Calculated properties

* Si2CN4 (Aea2), Pt on C's site: DD-RSH-CAM Pt–N nearest-neighbour bond length for charge -1 1.75 angstrom, off-center displacement of Pt (charge state -1) 0.50 angstrom, Pt–N nearest-neighbour bond length for charge -2 1.78 angstrom, off-center displacement of Pt (charge state -2) 0.58 angstrom, Pt–N nearest-neighbour bond length for charge -3 1.95 angstrom, off-center displacement of Pt (charge state -3) 0.83 angstrom